DFT results

formula	symmetry	system	experiment	functional	result
Mn3Zn3SiAs2	Amm2	-	-	DFT (r2SCAN)	formation energy -0.1 eV/atom
SiOS	R-3	-	-	hybrid DFT (HSE06)	calculated band gap 5.3 eV
LaFeNi4	Cmmm	transition: Curie	LaFeNi4 (P6/mmm): Curie temperature = 190 K (onset of magnetic order, Mossbauer and susceptibility)	PBE force theorem, Monte Carlo	Curie temperature by the force theorem 595 K
ErWB2	Pnma	-	-	DFT (PBE)	volume 13 Å³/atom
KYb2NiO5	P21	-	-	r2SCAN+U	volume 12 Å³/atom
LiB2F7	P-1	-	-	DFT (r2SCAN)	shear modulus 13 GPa; Young's modulus 29 GPa
Ca3Th3Sb2Se6	R3	-	-	r2SCAN+rVV10	magnetic moment 0.0 μB/atom
Ba2LaTaO6	C2/m	-	-	r2SCANh	calculated band gap 5.0 eV
Y2CH2	P-3m1	-	-	DFT (r2SCAN)	density 4.56 g/cm³; energy above competing phases -15 meV/atom; cohesive energy 4.78 eV/atom; states at Fermi level 0.06 per eV per atom
Cr2O5	Pmmn	-	-	r2SCAN+rVV10	formation energy -1.9 eV/atom
Li2MnCl4	Imma	-	-	DFT (r2SCAN)	volume 20 Å³/atom
AcF3	P63/mmc	-	-	DFT (r2SCAN)	electronic permittivity by r2SCAN 2.62
LiScPdSn	F-43m	-	-	hybrid DFT (HSE06)	formation energy -0.9 eV/atom
MgH2F4	P21/c	-	-	rev-vdW-DF2	formation energy -2.5 eV/atom
Ca2YF7	Immm	-	-	DFT (r2SCAN)	calculated band gap 7.1 eV
KVBr2F2	P4/mmm	-	-	r2SCAN+U+rVV10	largest atomic moment 1.53 μB; magnetisation 0.00 T; lead of parallel spins over the best other order -2 meV per magnetic atom